Calculated properties

[r²SCAN ΔSCF on r²SCAN+rVV10 geometries] bare, unpassivated NiSi(010) (space group No. 62, Pnma setting, b shortest), surface Ni atom (bonded to H and 4 Si, and to Si of the adsorbate; 0.1 Å above the adsorbate-free surface's top heavy atom) beside intact adsorbed SiH2(NHtBu)2, 0.44 nm⁻² coverage (remark: its lab check passed, but had no case like this; the thin slab distorts; the surface is metastable, as it has a lower form): binding energy offset of the nickel 2p3/2 photoemission peak from the substrate's own peak = -0.24 eV, initial-state Ni 2p3/2 chemical shift referenced to the substrate signal = -0.27 eV, screening component of the substrate-referenced nickel 2p3/2 binding-energy shift = 0.03 eV